formula & symmetry & method & calculated E_gap [eV] \\
\hline
Ir2LaB2C & I4/mmm & r2SCAN meta-GGA & 0.00 \\